Calculations on a free-standing (011) film of 8 cation layers cut from monoclinic (P21/c) Hf0.5Zr0.5O2 (Hf and Zr in alternate planes, with 1 HF taken up on each face per 38 Å² cell) with r²SCAN+rVV10 (remark: not checked against measurements; sensitive to the arrangement of H) yield an average cation Bader charge in cation layer 7 (counted from the surface with the higher vacuum level) of 2.66 e and an average cation Bader charge in cation layer 8 (counted from the surface with the higher vacuum level) of 2.66 e.